Computed values

crystal	case	theory	remark	ΔE_seg (bulk Mo substitutional reference, negative = exothermic segregation) [eV]
Si solute atom at the [1-10]-axis Σ3 symmetric tilt CSL boundary on the (112) plane of bcc Mo	solute replacing Mo at 1.4 Å from the GB plane, coverage of 1 atom per 0.73 nm²	r²SCAN	this method missed its lab check	-0.19